Calculated properties

With PBE+D3(BJ), we obtain for NbMoS4 [Cm, monoclinic] an atomic volume of 17.6 Å^3/atom.